DFT results

Co2Al2Si in P-3m1, No. 164 | r2SCAN meta-GGA | occupation n_3d per Co atom: 8.1 | occupied Co 3d band center relative to the Fermi level: -1.81 eV | occupation n_3p per Al atom: 2.2 | occupied Al 3p band center relative to the Fermi level: -3.84 eV | occupation n_3p per Si atom: 2.8 | occupied Si 3p band center relative to the Fermi level: -4.44 eV
ScMg5Pd2 in Immm, No. 71 | r2SCAN meta-GGA | Sc 3d PDOS at EF (states/eV/Sc atom): 1.27 | Pd 4d PDOS at EF (states/eV/Pd atom): 0.13
Mg3NbPt12 in P4/mmm, No. 123 | r2SCAN meta-GGA | shear elastic modulus: 94.9 GPa | modulus of elasticity in tension: 249 GPa | ν: 0.31 | mass density: 17 g/cm^3 | bulk modulus under hydrostatic loading: 219 GPa | universal anisotropic index: 0.37
La3Mg3Ni2 in C2/m, No. 12 | r2SCAN meta-GGA | plasma frequency ωp: 2.66 eV | RMS Fermi velocity: 3.08 ×10⁵ m/s | interconnect figure of merit ρλ: 23.4 ×10⁻¹⁶ Ω m² | lowest free-carrier plasma energy: 2.29 eV | largest principal value of ωp: 2.95 eV | resistivity scaling figure of merit ρλ for the best axis: 19.5 ×10⁻¹⁶ Ω m²
Mn4SnTe8 in R-3m | r²SCAN+rVV10 | bulk modulus K: 29 GPa
Ba2Au6ZnSi in Fm-3m | r2SCAN meta-GGA | plasma frequency ωp: 4.69 eV | RMS Fermi velocity: 8.99 ×10⁵ m/s | interconnect figure of merit ρλ: 21.0 ×10⁻¹⁶ Ω m²
Sc2TaCo3 in Cmmm, No. 65 | r2SCAN meta-GGA | magnitude of ms(Sc) with SOC: 0.26 Bohr magnetons | magnitude of ms(Ta) with SOC: 0.22 Bohr magnetons | magnitude of ms(Co) with SOC: 1.29 Bohr magnetons | net spin moment μS from a spin-orbit calculation: 2.09 μB per formula unit
Pr2Co6Al19 in C2/m | r2SCAN meta-GGA | dNN(Co–Al): 2.31 angstrom | dNN(Pr–Al): 3.05 angstrom
CdGa2SnAs4 in I-42m, No. 121 | r²SCAN+rVV10 | zz component of the Cd electric-field-gradient tensor in its principal axis system: -1.84 ×10²¹ V/m² | Cd quadrupolar asymmetry parameter ηQ: 0.00 | zz component of the Ga electric-field-gradient tensor in its principal axis system: 1.53 ×10²¹ V/m² | Ga quadrupolar asymmetry parameter ηQ: 0.00 | abs(CQ) for Ga: 6.35 MHz | highest ν_NQR(Ga): 3.17 MHz
TiTa3Mo in Cm, No. 8 | r2SCAN meta-GGA | hyperbolic bandwidth: 0.00 eV | mean ε2 over 800–2500 nm (interband only, no Drude term): 55
Zr3GaN in Cmcm, No. 63 | r2SCAN meta-GGA | C11: 273 GPa | C12: 112 GPa | C13: 98.4 GPa | C22: 222 GPa | C23: 90.7 GPa | C33: 287 GPa
La2Pt4In3 in Cmce, No. 64 | r2SCAN meta-GGA | theoretical electronic band gap: 0.00 eV